rhombohedral YFe12B6 (R-3m) by r²SCAN => electric field gradient V_zz at Y -6.04 ×10²¹ V/m², EFG asymmetry parameter η at the Y site 0.00, electric field gradient V_zz at B 0.94 ×10²¹ V/m², EFG asymmetry parameter η at the B site 0.52, size of the B NMR quadrupolar coupling C_Q 0.925 MHz, max. NQR freq. (B) 0.483 MHz
orthorhombic SrMgTe2 (Pnma) by r2SCAN+rVV10 => volume per atom 35.5 Å3/atom
cubic Ta2NbMo (F-43m) by r²SCAN => reflection dip wavelength λ_dip 440 nm, reflectance at the dip minimum 53 %
triclinic Ca2MnN3 (P-1) by r²SCAN => rate of change of the band gap with pressure -6.2 meV/GPa, computed ∂E_g/∂(ln V) 0.64 eV, computed volume deformation potential of the minimum direct band gap 0.54 eV, slope of ln(magnetic moment) vs. ln(volume) 1.00, modulus of hydrostatic compression 103 GPa
BaPt5Si2 (Immm) by r²SCAN => reflectivity at 450 nm 49 %, reflectivity at 550 nm 53 %, reflectivity at 633 nm 56 %, reflectivity at 650 nm 56 %
GdHO (F-43m) by r²SCAN => volume per atom 12.9 Å3/atom
hexagonal Sc3Ga4Ge2 (P-62m) by r²SCAN => mean Bader charge on scandium atoms 1.45 e, mean Bader charge on gallium atoms -0.39 e, mean Bader charge on germanium atoms -1.41 e
tetragonal Cs2CaP4O12 (I-4) by r²SCAN => enthalpy of formation -2.56 eV per atom